{"formula": "LaRh3C", "sg": "Pm-3m", "xc": "phonons alone in r²SCAN, at 300 K", "mean free path of electrons at 300 K in r2SCAN [nm]": 18.1}
{"formula": "Nb2Sb3S5", "sg": "P-6m2", "xc": "vdW-DF-cx", "density [g/cm³]": 5.52, "states at Fermi level [per eV per atom]": 0.365}
{"formula": "Na5AgSb2S6", "sg": "Pm", "xc": "r2SCAN", "electronic permittivity by r2SCAN": 4.51}
{"formula": "La2AlO3N", "sg": "I4mm", "xc": "r2SCAN", "static permittivity": 32.1}
{"formula": "chalcopyrite silver indium ditelluride", "expt.": "density = 6.08 g/cm³ (chalcopyrite), cohesive energy = 2.68 eV per atom (heat of atomization)", "xc": "r²SCAN+rVV10", "density [g/cm³]": 5.93, "energy above competing phases [meV/atom]": -20, "cohesive energy [eV/atom]": 3.03}
{"formula": "half-Heusler ZrPdBi", "xc": "r²SCAN, from the optical spectrum", "plasma energy of the free electrons [eV]": 3.82}
{"formula": "V3BC2", "sg": "P-3m1", "xc": "r2SCAN", "density [g/cm³]": 5.70, "cohesive energy [eV/atom]": 6.51, "states at Fermi level [per eV per atom]": 0.659}
{"formula": "NaTaO3", "sg": "Imma", "xc": "r²SCAN+rVV10", "mean electron mass [m_e]": 0.52}
{"formula": "PbPt(CN)4", "sg": "P2/c", "xc": "r²SCAN+rVV10", "remark": "without LO-TO splitting", "top optical phonon [cm-1]": 2226}
{"formula": "Ba3Sr2In5Bi", "sg": "P-6m2", "xc": "r2SCAN", "volume [Å³/atom]": 35.5}
{"formula": "Ti3IrBe3Si2", "sg": "P-62m", "xc": "r2SCAN", "volume [Å³/atom]": 12.9}
{"formula": "Ca2MgCd2", "sg": "P4/mbm", "xc": "r²SCAN, from the optical spectrum", "plasma energy of the free electrons [eV]": 5.35}
{"formula": "DyPdSb", "sg": "P63mc", "xc": "r2SCAN", "energy of formation [eV/atom]": -1.20}
{"formula": "Sc2RuPt", "sg": "Fm-3m", "xc": "r2SCAN", "energy of formation [eV/atom]": -1.04}
{"formula": "TiCuP", "sg": "P4/nmm", "xc": "r2SCAN", "net moment [μB/atom]": 0.00}
{"formula": "NaLi4InO4", "sg": "P2/m", "xc": "HSE06", "calculated least direct gap [eV]": 4.83}